Calculations on C25H27N3O4 (#1) with r2SCAN+rVV10 yield an elastic tensor component C24 of -2.4 GPa, an elastic tensor component C25 of 0.8 GPa, an elastic tensor component C26 of 1.2 GPa, an elastic tensor component C34 of -0.3 GPa, an elastic tensor component C35 of 2.9 GPa and an elastic tensor component C36 of 1.3 GPa.
With r2SCAN, we obtain for anhydrite (CaSO4) (Cmcm) an elastic tensor component C44 of 41.1 GPa, an elastic tensor component C55 of 10.1 GPa and an elastic tensor component C66 of 31.5 GPa.
Calculations on Cu2HfTe2Se (C2/m) with r2SCAN yield an elastic tensor component C46 of 1.2 GPa.
With r2SCAN, we obtain for Sc8P3OS4 (#166) an elastic tensor component C11 of 201 GPa, an elastic tensor component C12 of 55.6 GPa, an elastic tensor component C13 of 65.9 GPa, an elastic tensor component C33 of 183 GPa, an elastic tensor component C44 of 84.9 GPa and an elastic tensor component C14 of -18.4 GPa.
Calculations on Al8Au5Y2Si2 (#65) with r2SCAN yield an elastic tensor component C11 of 163 GPa, an elastic tensor component C12 of 98.4 GPa, an elastic tensor component C13 of 82.8 GPa, an elastic tensor component C22 of 173 GPa, an elastic tensor component C23 of 90.9 GPa and an elastic tensor component C33 of 157 GPa.
Calculations on ThMgN2 (#62) with r2SCAN yield an elastic tensor component C11 of 292 GPa, an elastic tensor component C12 of 68.5 GPa, an elastic tensor component C13 of 62.6 GPa, an elastic tensor component C22 of 324 GPa, an elastic tensor component C23 of 108 GPa and an elastic tensor component C33 of 327 GPa.
With r2SCAN, we obtain for Ga2Ru2SrB (#123) an elastic tensor component C11 of 319 GPa, an elastic tensor component C12 of 75.0 GPa, an elastic tensor component C13 of 41.6 GPa, an elastic tensor component C33 of 170 GPa, an elastic tensor component C44 of 66.5 GPa and an elastic tensor component C66 of 94.9 GPa.
With r2SCAN+U, we obtain for ScMn2O4 (#74) an elastic tensor component C44 of 70.8 GPa, an elastic tensor component C55 of 64.9 GPa and an elastic tensor component C66 of 13.9 GPa.
With r2SCAN, we obtain for AlMo8V2 (#12) an elastic tensor component C11 of 355 GPa, an elastic tensor component C12 of 183 GPa, an elastic tensor component C13 of 176 GPa, an elastic tensor component C22 of 358 GPa, an elastic tensor component C23 of 181 GPa and an elastic tensor component C33 of 361 GPa.
Calculations on Zn4Cu3Y2 (#69) with r2SCAN (remark: elastically unstable) yield an elastic tensor component C44 of 37.7 GPa, an elastic tensor component C55 of -52.3 GPa and an elastic tensor component C66 of 32.6 GPa.
With r2SCAN+rVV10, we obtain for Ba2Se3 (C2/m) an elastic tensor component C44 of 14.1 GPa, an elastic tensor component C55 of 10.8 GPa, an elastic tensor component C66 of 8.4 GPa, an elastic tensor component C15 of -2.0 GPa, an elastic tensor component C25 of -4.8 GPa and an elastic tensor component C35 of -3.5 GPa.
With r2SCAN, we obtain for MnWV2 (#123) an elastic tensor component C11 of 308 GPa, an elastic tensor component C12 of 56.8 GPa, an elastic tensor component C13 of 75.4 GPa, an elastic tensor component C33 of 311 GPa, an elastic tensor component C44 of 101 GPa and an elastic tensor component C66 of 94.5 GPa.
Calculations on RhCaSr3 (#20) with r2SCAN+rVV10 yield an elastic tensor component C11 of 40.8 GPa, an elastic tensor component C12 of 7.9 GPa, an elastic tensor component C13 of 12.3 GPa, an elastic tensor component C22 of 29.8 GPa, an elastic tensor component C23 of 7.1 GPa and an elastic tensor component C33 of 35.1 GPa.
With r2SCAN, we obtain for Ba12RhAu6 (R-3) an elastic tensor component C15 of 2.1 GPa.
With r2SCAN, we obtain for SnTi4O10 (#2) an elastic tensor component C44 of 110 GPa, an elastic tensor component C55 of 131 GPa, an elastic tensor component C66 of 143 GPa, an elastic tensor component C14 of 11.5 GPa, an elastic tensor component C15 of -3.7 GPa and an elastic tensor component C16 of -8.3 GPa.
With r2SCAN+rVV10, we obtain for GeTe (Cmcm) (remark: elastically unstable) an elastic tensor component C11 of 92.2 GPa, an elastic tensor component C12 of 6.4 GPa, an elastic tensor component C13 of 40.9 GPa, an elastic tensor component C22 of 37.8 GPa, an elastic tensor component C23 of 8.9 GPa and an elastic tensor component C33 of 97.8 GPa.